First-principles data

pristine Ta(110), surface Ta atom (bonded to 10 Ta, and to Si of the adsorbate; 0.1 Å above the adsorbate-free surface's top heavy atom) beside reacted SiCl4 (split into ClSi (on Ta) and 3 × Cl (on Ta)), θ = 0.81 nm⁻² | r2SCAN+rVV10 (remark: other products may be lower) | length of the shortest tantalum–tantalum bond 2.82 Å | maximum Ta–Ta bond length 3.35 Å | Ta(surface)-Si(adsorbate) bond distance 2.86 Å